Experimentally, WO3 (P21/c) at ambient pressure has an electron mass of 0.9 m_e (298 K, approximate value). cubic tungsten trioxide (WO3) (Pm-3m, cubic) (under 5 GPa) was studied in DFT (LDA) (remark: doubtful), where its mean electron mass equals 0.23 m_e.

monoclinic ordered Mo0.75W0.25O3 (Cm, monoclinic) was studied in rev-vdW-DF2 (remark: doubtful), where its hole mass (harmonic mean over directions) equals 1.750 m_e.

tetragonal ordered Hg0.6Zn0.4S (I-4m2, tetragonal) was studied in LAK, where its energy of formation equals -0.47 eV/atom.

monoclinic Hf2FeCo6 (C2/m, monoclinic) (under biaxial strain of +3% in the (010) plane) was studied in DFT-PBEsol, where its net moment equals 0.89 μB/atom.